WBr5 on the Si-terminated tetragonal WSi2(112) surface at an initial Cl coverage of 6.4 atoms/nm², A = 1.24 nm²
functional: rev-vdW-DF2
remark: this method missed its lab check on clean surfaces; the surface itself rearranges; the layer rearranges into a higher form than its reference, and a lower one may exist; the layer has a lower arrangement that the search missed; may include a further rebuilding of the surface; it binds differently on the clean surface
E_ads − E_ads(clean surface), positive if weaker: 2.73 eV

Ir(MeCp)(cod) adsorbed on Ir(211) precovered with 7.7 CO per nm², 1.82 nm² cell, cod: 1,5-cyclooctadiene
functional: r²SCAN+rVV10//rev-vdW-DF2
remark: the same calculation in rev-vdW-DF2 missed its lab check on clean surfaces; an adsorbate's ring lies on the surface, and has nearly left its metal; it binds differently on the clean surface
E_ads − E_ads(clean surface), positive if weaker: 3.22 eV

HCOO adsorbed on the Ru(0001) surface with 2.5 preadsorbed acetylacetonate ligands per nm², 1.59 nm² cell, acac: acetylacetonate
functional: r²SCAN+rVV10//rev-vdW-DF2
remark: the same calculation in rev-vdW-DF2 missed its lab check on clean surfaces; the clean surface's cell may differ in width
E_ads − E_ads(clean surface), positive if weaker: -0.07 eV

(CH3)3CNH2 coadsorbed with EtCp on Mo(110) (EtCp preadsorbed at 2.3 nm⁻²), A = 1.75 nm²
functional: r²SCAN+rVV10//rev-vdW-DF2
remark: the same calculation in rev-vdW-DF2 missed its lab check on clean surfaces; the clean surface's cell may differ in width
E_ads − E_ads(clean surface), positive if weaker: 0.65 eV

SiHCl2 adsorbed at 2.4 (CH3)3CN nm⁻² precoverage on the Si-terminated tetragonal MoSi2(112) surface, A = 1.65 nm²
functional: rev-vdW-DF2
remark: this method missed its lab check on clean surfaces; the layer rearranges into a higher form than its reference, and a lower one may exist; an adsorbed state may be short-lived; the clean surface's cell may differ in width
E_ads − E_ads(clean surface), positive if weaker: 0.51 eV